Calculated properties

PbBi2O6 (P-31m), (0001) surface by r2SCAN+rVV10 -> ionization potential (semilocal DFT) 5.75 eV, electron affinity (semilocal DFT) 5.05 eV